Computed values

| formula | space group | case | method | remark | result |
|---|---|---|---|---|---|
| RbFeI3 | P63/mmc | spins 90° spiral | DFT-PBEsol | - | mean distance to the nearest neighbour 3.016 Å |
| Na2BrI | - | free-standing 2D crystal, in the unit cell of Ag2BrI | DFT (r2SCAN) | - | mean distance to the nearest neighbour 2.741 Å; height between the outermost atoms 4.071 Å; mean distance from the Na site to its 7 nearest neighbours 3.049 Å |
| Ti3Au | Pm-3n | in the unit cell of Zr3Au | DFT (r2SCAN) | - | mean distance to the nearest neighbour 2.836 Å; mean distance from the Ti site to its 14 nearest neighbours 3.202 Å |
| InGa3Al2N6 | C222 | under biaxial strain of -3% in the (001) plane, other dimensions fixed | DFT (r2SCAN) | - | mean distance to the nearest neighbour 1.895 Å; shortest distance from N to its first shell of neighbours 1.861 Å; longest distance from N to its first shell of neighbours 2.078 Å |
| Ag4Hg5Al | P4/mmm | in the unit cell of Ag4Zn5Al | DFT (r2SCAN) | - | mean distance to the nearest neighbour 2.752 Å; mean distance from the Hg site to its 12 nearest neighbours 2.805 Å |
| CrGeO4 | P-421m | in the unit cell of MoGeO4 | DFT (r2SCAN) | - | mean distance to the nearest neighbour 1.947 Å; mean distance from the Cr site to its 6 nearest neighbours 1.972 Å |
| Mn2Fe3Pd2Ni3 | P4/mmm | on the lattice of Mn2Fe3Co2Ni3 | DFT-PBEsol | - | mean distance to the nearest neighbour 2.400 Å; mean distance from the Pd site to its 12 nearest neighbours 2.520 Å |
| LaCoAlGa | Cmc21 | in the unit cell of YCoAlGa | DFT-PBEsol | - | mean distance to the nearest neighbour 2.446 Å; mean distance from the La site to its 13 nearest neighbours 3.101 Å |
| Mn3Ir | I4/mmm | under biaxial strain of +2.4% in the (001) plane, other dimensions fixed | DFT-PBEsol | - | mean distance to the nearest neighbour 2.531 Å; shortest distance from Ir to its first shell of neighbours 2.553 Å; longest distance from Ir to its first shell of neighbours 2.588 Å |
| Sn4S4SeTe3 | P3m1 | under biaxial strain of +2% in the (0001) plane, other dimensions fixed | r²SCAN+D3(BJ) | - | mean distance to the nearest neighbour 2.731 Å; shortest distance from Sn to its first shell of neighbours 2.640 Å; longest distance from Sn to its first shell of neighbours 2.900 Å |
| KTlCa2Br6 | R3 | in the unit cell of KTlPb2Br6 | hybrid DFT (HSE06) | - | mean distance to the nearest neighbour 3.057 Å; mean distance from the Ca site to its 6 nearest neighbours 2.981 Å |
| Ba2CoAuN | P4/mmm | under biaxial strain of +1% in the (001) plane, other dimensions fixed | DFT (r2SCAN) | - | mean distance to the nearest neighbour 2.548 Å; shortest distance from N to its first shell of neighbours 1.769 Å; longest distance from N to its first shell of neighbours 1.769 Å |
| graphite (C) | P63/mmc | [11-20]–[0001] shear strain: +3% | r²SCAN+rVV10 | - | mean distance to the nearest neighbour 1.418 Å; shortest distance from C to its first shell of neighbours 1.418 Å; longest distance from C to its first shell of neighbours 1.418 Å |
| Cd4SnS2Se3 | R-3m | in the unit cell of Pb4SnS2Se3 | DFT (r2SCAN) | - | mean distance to the nearest neighbour 3.006 Å; mean distance from the Cd site to its 6 nearest neighbours 3.002 Å |
| Ti2Se3Te | P3m1 | in the unit cell of Mo2Se3Te | r²SCAN+rVV10 | - | mean distance to the nearest neighbour 2.562 Å; mean distance from the Ti site to its 6 nearest neighbours 2.587 Å |
| Mn3CuAl4 | Pmmm | +2.4% biaxial strain in the (001) plane, other dimensions held | DFT-PBEsol | - | mean distance to the nearest neighbour 2.544 Å; shortest distance from Cu to its first shell of neighbours 2.560 Å; longest distance from Cu to its first shell of neighbours 3.002 Å |
| ScPdCu3Ni | R3m | under biaxial strain of +1.5% in the (0001) plane, other dimensions fixed | DFT (r2SCAN) | - | mean distance to the nearest neighbour 2.565 Å; shortest distance from Sc to its first shell of neighbours 2.829 Å; longest distance from Sc to its first shell of neighbours 2.986 Å |
| Cu4ZrSnSe6 | Cm | in the unit cell of Cu4ZrSnS6 | DFT (r2SCAN) | - | mean distance to the nearest neighbour 2.352 Å; mean distance from the Se site to its 4 nearest neighbours 2.500 Å |
| Zr2Ta2NbCo | C2/m | +2% uniaxial strain along [001], other dimensions held | DFT (r2SCAN) | - | mean distance to the nearest neighbour 2.791 Å; shortest distance from Zr to its first shell of neighbours 3.062 Å; longest distance from Zr to its first shell of neighbours 3.416 Å |
| RhLiZnGa | Pm | +2.25% [001] uniaxial strain, lateral dimensions fixed | DFT (r2SCAN) | - | mean distance to the nearest neighbour 2.479 Å; shortest distance from Rh to its first shell of neighbours 2.512 Å |
| TiCr5Ga2 | P-4m2 | +3% [100] uniaxial strain, lateral dimensions fixed | DFT (r2SCAN) | doubtful | mean distance to the nearest neighbour 2.312 Å |
| Ba2PdNiSb2 | P-6m2 | under biaxial strain of +2.4% in the (0001) plane, other dimensions fixed | DFT-PBEsol | - | mean distance to the nearest neighbour 2.958 Å; shortest distance from Pd to its first shell of neighbours 2.640 Å; longest distance from Pd to its first shell of neighbours 2.640 Å |
| CaBeAsH | P3m1 | in the unit cell of CaBePH | hybrid DFT (HSE06) | - | mean distance to the nearest neighbour 1.838 Å; mean distance from the As site to its 3 nearest neighbours 2.229 Å |
| Sb2STe2 | Imm2 | in the unit cell of In2STe2 | DFT (r2SCAN) | - | mean distance to the nearest neighbour 2.703 Å; mean distance from the Sb site to its first shell of neighbours 2.509 Å |
| NbRuCoPt | Pmmm | under biaxial strain of +3% in the (001) plane, other dimensions fixed | DFT (r2SCAN) | - | mean distance to the nearest neighbour 2.736 Å; shortest distance from Nb to its first shell of neighbours 2.736 Å; longest distance from Nb to its first shell of neighbours 2.772 Å |
| Co3Al2Se6 | R3 | 120° spin structure | DFT-PBEsol | - | mean distance to the nearest neighbour 2.304 Å |
| O | I4/mmm | under a pressure of 4 GPa, starting symmetry I4/mmm | r²SCAN+D3(BJ) | doubtful | mean distance to the nearest neighbour 1.218 Å; shortest distance from O to another atom 1.218 Å |
| Fe5PtCoNi3 | P4mm | +1.6% biaxial strain in the (001) plane, other dimensions held | DFT-PBEsol | - | mean distance to the nearest neighbour 2.500 Å; shortest distance from Fe to its first shell of neighbours 2.449 Å; longest distance from Fe to its first shell of neighbours 2.678 Å |
| RbCeS2 | R-3m | [11-20]–[0001] shear strain: +2.25% | DFT-PBEsol | - | mean distance to the nearest neighbour 2.933 Å; shortest distance from S to its first shell of neighbours 2.819 Å; longest distance from S to its first shell of neighbours 2.837 Å |
| Tl3SeO3F3 | R3 | in the unit cell of Tl3TeO3F3 | DFT (r2SCAN) | - | mean distance to the nearest neighbour 2.129 Å; mean distance from the Se site to its 6 nearest neighbours 1.837 Å |
| Mo2Ir | Cmcm | in the unit cell of Fe2Ir | DFT-PBEsol | - | mean distance to the nearest neighbour 2.463 Å; mean distance from the Mo site to its 12 nearest neighbours 2.527 Å |
| Y4Rh2Co2BC | I4/mmm | -1.5% [001] uniaxial strain, lateral dimensions fixed | DFT-PBEsol | - | mean distance to the nearest neighbour 2.276 Å; shortest distance from Co to its first shell of neighbours 1.747 Å; longest distance from Co to its first shell of neighbours 1.796 Å |